Simulation summary

We ran DFT (r2SCAN) on the Zr-Ni-Ru-Ga compound Zr3Ni2RuGa3 (P-62m) and found that its average imaginary part of the interband relative permittivity (800–2500 nm) is 27.
We ran DFT (r2SCAN) on orthorhombic Er5Si4 and found that its average imaginary part of the interband relative permittivity (800–2500 nm) is 19.
When Ti3Ru4Ga (R-3m) is calculated with DFT (r2SCAN), the average imaginary part of the interband relative permittivity (800–2500 nm) is 14.
When the Ta-Nb-Ru compound TaNb5Ru6 (Cmmm) is calculated with DFT (r2SCAN), the average imaginary part of the interband relative permittivity (800–2500 nm) is 44.
When ordered BaIn0.5Al0.5 (Imm2) is calculated with DFT (r2SCAN), the average imaginary part of the interband relative permittivity (800–2500 nm) is 16.
We ran DFT (r2SCAN) on the niobium vanadium boride NbV2B6 (P6/mmm) and found that its average imaginary part of the interband relative permittivity (800–2500 nm) is 41.
We ran DFT (r2SCAN) on Y2RhCu (P4/mmm) and found that its average imaginary part of the interband relative permittivity (800–2500 nm) is 19.
When the Hf-Ta-Ru compound Hf5TaRu6 (Immm) is calculated with DFT (r2SCAN), the average imaginary part of the interband relative permittivity (800–2500 nm) is 28.
We ran DFT (r2SCAN) on the Mo-Zn compound Mo4Zn5 (I4/mmm) and found that its average imaginary part of the interband relative permittivity (800–2500 nm) is 35.
When the V-Cr-Ni-Pt compound VCrNiPt (Pmmm) is calculated with DFT (r2SCAN), the average imaginary part of the interband relative permittivity (800–2500 nm) is 39.
When the Sr-Pd-Al compound Sr2PdAl6 (P-3m1) is calculated with DFT (r2SCAN), the average imaginary part of the interband relative permittivity (800–2500 nm) is 47.
We ran DFT (r2SCAN) on the Zr-Ir-Au-Zn compound Zr3Ir2AuZn3 (P-62m) and found that its average imaginary part of the interband relative permittivity (800–2500 nm) is 44.
We ran DFT (r2SCAN) on the scandium zinc silicide Sc2ZnSi2 (P4/mbm) and found that its average imaginary part of the interband relative permittivity (800–2500 nm) is 32.
When Ba5GeSi2 (I4/mcm) is calculated with DFT (r2SCAN), the average imaginary part of the interband relative permittivity (800–2500 nm) is 13.
We ran DFT (r2SCAN) on ordered Hf0.5Zr0.5Ir2Zn (P4/mmm) and found that its average imaginary part of the interband relative permittivity (800–2500 nm) is 44.
When the Hf-Ru-Zn compound Hf5RuZn4 (P4/mmm) is calculated with DFT (r2SCAN), the average imaginary part of the interband relative permittivity (800–2500 nm) is 30.
When the yttrium gold silicide Y3Au7Si4 (C2/m) is calculated with DFT (r2SCAN), the average imaginary part of the interband relative permittivity (800–2500 nm) is 29.
When Pd8AuBi2 (C2/m) is calculated with DFT (r2SCAN), the average imaginary part of the interband relative permittivity (800–2500 nm) is 51.
We ran DFT (r2SCAN) on WMoC (P21/c) and found that its average imaginary part of the interband relative permittivity (800–2500 nm) is 53.
We ran DFT (r2SCAN) on Ba2Pt6SiP (R-3m) and found that its average imaginary part of the interband relative permittivity (800–2500 nm) is 28.
We ran DFT (r2SCAN) on the erbium rhodium silicide ErRh3Si2 (Imma) and found that its average imaginary part of the interband relative permittivity (800–2500 nm) is 34.
When the palladium indium antimonide Pd6In2Sb (P-62m) is calculated with DFT (r2SCAN), the average imaginary part of the interband relative permittivity (800–2500 nm) is 33.
We ran DFT (r2SCAN) on the Pd-Au-Zn compound PdAu6Zn2 (C2/m) and found that its average imaginary part of the interband relative permittivity (800–2500 nm) is 28.
When the molybdenum chromium boride Mo3CrB4 (Amm2) is calculated with DFT (r2SCAN), the average imaginary part of the interband relative permittivity (800–2500 nm) is 53.